Calculated properties

PBE predicts that a neutral vacancy on the germanium sublattice (VGe) (next to 4 Si) in SnGe2Si7 (space group No. 8) (30-atom cell) has a calculated energy of the lowest unoccupied state relative to the highest occupied state of 0.000 eV.